Computed values

compound & symmetry & case & theory & remark & ionization energy [eV] & experiment \\
\hline
ordered MgS₀.₅Se₀.₅(112̄0) & P3m1, #156 & 12.5 Å thick & HSE06@PBE & - & 7.0 & - \\
GeSi3 & Cmcm & (110) surface, 6.3 Å film, hydrogen-capped & PBE & - & 4.8 & - \\
wurtzite GaAs(101̄0) & P6₃mc, #186 & 3.5 Å thick & optB88-vdW & - & 5.4 & GaAs (phase not stated): ionisation energy 5.47 eV (photothreshold) \\
SiSn & Ama2 & (100) surface, 6.3 Å film, hydrogen-capped & r²SCAN+rVV10 & - & 4.9 & - \\
Si & Ia-3 & (110) surface, 11.8 Å film, hydrogen-capped & RPBE & - & 4.3 & - \\
wurtzite HgSe(112̄0) & - & 10.9 Å thick & PBE & - & 5.3 & HgSe (F-43m): ionisation energy 5.8 eV (photoelectric threshold) \\
Li₃Ga₂AlO₆(1 0 0) & C2/m, #12 & 12.9 Å thick & PBE & - & 5.2 & - \\
ordered Sn₀.₂₅Ge₀.₇₅(112̄0) & P3m1, #156 & hydrogen-terminated film, 4.2 Å thick & PBE & - & 5.3 & - \\
ordered Sn₀.₅Ge₀.₅Se₀.₅Te₀.₅ & Pmc2₁, #26 & two-dimensional crystal, 1L nanosheet & r2SCAN & doubtful & 4.2 & - \\
CuPt-ordered InP₀.₅As₀.₅(112̄0) & R3m, #160 & 6.3 Å thick & HSE06@PBE & - & 5.4 & - \\
TiSnS₄ & - & two-dimensional crystal & revPBE & - & 6.3 & - \\
ordered GaAs₀.₄Sb₀.₆(1 0 0) & Imm2, #44 & 4.2 Å thick & PBEsol & - & 5.0 & - \\